Formula, Symmetry, System, Method, Remark, Result
wurtzite gallium nitride, -, arsenic-lithium pair (As(N)–Li(Ga)), DFT-r2SCAN, As_N–Li_Ga can rearrange into a lower defect, "association energy ((As(N)–Li(Ga))⁺¹ from As(N)⁺¹ + Li(Ga)⁰, positive means attraction) 2.40 eV; association energy ((As(N)–Li(Ga))⁰ from As(N)⁰ + Li(Ga)⁰, positive means attraction) 2.02 eV; association energy ((As(N)–Li(Ga))⁻¹ from As(N)⁰ + Li(Ga)⁻¹, positive means attraction) 1.43 eV; association energy ((As(N)–Li(Ga))⁻² from As(N)⁰ + Li(Ga)⁻², positive means attraction) 0.46 eV"
C17H17O5P, "P21, monoclinic", "fluorine on the oxygen site, site 2a at 0.13 0.66 0.6, in equilibrium with the phases into which the crystal would decompose", r2SCAN+rVV10 with HSE06 band edges, further charges may be stable, "E_f(q = +1, EF = E_VBM) -1.45 eV"
Al2MgSe4, "R-3m, rhombohedral", "magnesium-on-aluminum antisite defect, in the growth that favours it most", r2SCAN+rVV10 with HSE06 band edges, further charges may be stable, midgap formation energy -0.20 eV
AlRu3Sc4(01-12) surface, "R-3m, rhombohedral", "terminated by a half-occupied layer of Ru, with 2 Sc beneath", DFT-r2SCAN, -, outward relaxation of surface Ru atoms relative to the slab center -0.39 Å
Sc3Rh3GeAs2, P-62m, "(10-10) surface, ending in Sc over As", DFT-r2SCAN, -, isotropic part of the surface stress tensor (positive for tension) 3.0 N/m
monoclinic hafnium oxide, "P21/c, monoclinic", "tin interstitial migration, neutral", DFT-r2SCAN, -, Em along [1 0 1] 2.16 eV; 3D migration energy Em (upper bound) 2.59 eV
monazite-type lanthanum vanadate, -, vanadium vacancy, DFT-HSE06, -, (+2/+1) charge transition level above the VBM 2.05 eV; (+2/+1) charge transition level below the CBM 3.10 eV; (+1/0) charge transition level above the VBM 2.56 eV; (+1/0) charge transition level below the CBM 2.59 eV; (0/-1) charge transition level above the VBM 2.88 eV; (0/-1) charge transition level below the CBM 2.27 eV
Ag2In2TeSe3, C2, "N on Te's site, in the growth that favours it most", r2SCAN+rVV10 with HSE06 band edges, -, midgap formation energy 3.34 eV
Bi3Tb4(110) surface, "I-43d, cubic", "Bi-terminated, with Tb beneath", r2SCAN+rVV10, -, work function Φ 3.9 eV
monoclinic lithium boron nitride, -, "oxygen on the nitrogen site, site 4e at 0.49 0.2 0.13, in the growth that favours it most", r2SCAN with HSE06 band edges, -, midgap formation energy 0.80 eV
CoRu3(0001) surface, "P-6m2, hexagonal", "Ru-terminated, with Ru and Ru beneath", DFT-r2SCAN, -, work function Φ 5.1 eV
boron nitride, "F-43m, cubic", sulfur-vacancy pair (S(N)–V(N)), DFT-r2SCAN, S_N–v_N(-2) can rearrange into a lower defect; S_N–v_N(-2) has rearranged away from the named sites; S_N–v_N can rearrange into a lower defect, metastable (-1/-2) charge transition level above the VBM 3.75 eV
Sn2Se3, Pnma, "(100) surface, ending in Sn (out of SnSe) over Se (out of SnSe), Se, Sn (out of SnSe), Se (out of SnSe) and SnSe, from the bulk band edges", r2SCAN+rVV10, -, ionization potential (IP) 4.7 eV
diamond cubic Si, Fd-3m, -, DFT-r2SCAN, -, ΔHf 0.0 eV atom⁻¹
BiIrS, P213, "N on S's site, in the growth that favours it most", r2SCAN with HSE06 band edges, -, midgap formation energy 3.65 eV
Mg2O9V4(10-1) surface, "C2/c, monoclinic", "terminated by 2 O, with O beneath", DFT-r2SCAN, -, specific surface energy 1.3 J/m²
alpha-alumina, -, germanium-magnesium pair (Ge(Al)–Mg(Al)), PBE0, -, (+1/0) charge transition level above the VBM 0.57 eV; (0/-2) charge transition level above the VBM 6.47 eV
wurtzite-derived N4WZn3, -, "nitrogen-on-zinc antisite defect, site 4b at 0.25 0.33 0.5, in equilibrium with the phases into which the crystal would decompose", r2SCAN with HSE06 band edges, -, "E_f(q = +3, EF = E_VBM) 3.66 eV; E_f(q = +2, EF = E_VBM) 4.56 eV; E_f(q = +1, EF = E_VBM) 5.18 eV; E_f(q = 0, EF = E_VBM) 6.50 eV; E_f(q = -1, EF = E_VBM) 8.08 eV; E_f(q = -2, EF = E_VBM) 10.37 eV"
C4H6AgN3, I-42d, "(110) surface, ending in H over H, half a plane of C, H, N, C, H, CN, half a plane of C, NH, AgH and H, from the bulk band edges", r2SCAN+rVV10, -, conduction band minimum below the vacuum level 2.5 eV
majindeite (Mg2Mo3O8), -, -, DFT-r2SCAN, -, shortest Mo–O distance 1.95 Å; shortest Mg–O distance 1.96 Å
BiCuO2(11-2) surface, "P21/m, monoclinic", "BiO-terminated, with CuO beneath", r2SCAN+rVV10, -, outward relaxation of surface Bi atoms relative to the slab center -0.18 Å; outward relaxation of surface O atoms relative to the slab center -0.10 Å
ordered Rb0.5Na0.5ZnP, "P-3m1, trigonal", "rubidium vacancy, in the growth that favours it most", r2SCAN with HSE06 band edges, -, "E_f(q = 0, EF = E_VBM) 0.90 eV; E_f(q = -1, EF = E_VBM) 0.95 eV"
O8RhSr4Ta, "Cmmm, orthorhombic", "lithium on the strontium site, site 4j at 0 0.15 0.5", r2SCAN with HSE06 band edges, further charges may be stable, unpaired electron count at charge 0 1; unpaired electron count at charge -1 0.00
ordered Hf0.5Zr0.5O2, "Pc, monoclinic", "gallium-scandium pair (Ga(Hf)–Sc(Hf)), an ordered alloy", DFT-r2SCAN, Ga_Hf–Sc_Hf(-4) can rearrange into a lower defect; some electrons of Ga_Hf–Sc_Hf(-4) may be the host's own; the host may rearrange around Ga_Hf–Sc_Hf(-4); some electrons of Ga_Hf(-3) may be the host's own; the host may rearrange around Ga_Hf(-3), "association energy ((Ga(Hf)–Sc(Hf))⁻⁴ from Ga(Hf)⁻³ + Sc(Hf)⁻¹, positive means attraction) -0.29 eV"
O8Ru3Ti(110) surface, "Immm, orthorhombic", "O-terminated, with RuO2 beneath and, on the other side, Ti-terminated, with O beneath", DFT-r2SCAN, -, averaged surface energy E_surf 2.03 J/m²; isotropic part of the mean tensile surface stress -0.5 N/m
calcium indium sulfide, "Cccm, orthorhombic", "indium-on-sulfur antisite defect, site 8l at 0.21 0.93 0", r2SCAN with HSE06 band edges, further charges may be stable, "zero-phonon line for electron capture in charge state +3 1.85 eV; Franck–Condon shift for electron capture at charge +3 0.49 eV; average phonon energy ⟨ħω⟩ for electron trapping at a defect of charge +3 21 meV; HR factor S, lower limit (e⁻ capture, charge state +3) 24.0; classical barrier for nonradiative electron capture in the +3 charge state 0.94 eV; emission peak energy for radiative electron capture in charge state +3 1.36 eV"
BaBi2O6, Fddd, "(011) surface, ending in O over O and Bi, from the bulk band edges", DFT-HSE06, -, conduction band minimum below the vacuum level 5.6 eV
LaGdO3, Ia-3, random alloy, DFT-r2SCAN, -, mean absolute spin magnetic moment within Gd atomic spheres 6.86 μ_B
AlNb2Zn3(01-12) surface, "R-3m, rhombohedral", "terminated by a half-occupied layer of Zn, with Nb beneath", DFT-r2SCAN, -, outward relaxation of surface Zn atoms relative to the slab center 0.02 Å
Ag2Zn0.75Fe0.25SiS4, "Pc, monoclinic", randomly mixed alloy, DFT-r2SCAN, -, average Zn–S bond length 2.34 Å; average Fe–S bond length 2.33 Å
AsOSbSr4, "I4mm, tetragonal", "lithium on the strontium site, site 4b at 0 0.5 0.16", r2SCAN+rVV10 with HSE06 band edges, further charges may be stable, (0/-1) charge transition level above the VBM 0.15 eV; (0/-1) charge transition level below the CBM 1.59 eV
C12H10Cl2CsN2O4, P-1, self-trapped electron, r2SCAN+rVV10, no self-trapped carrier was found, trapping energy E_trap 0.00 eV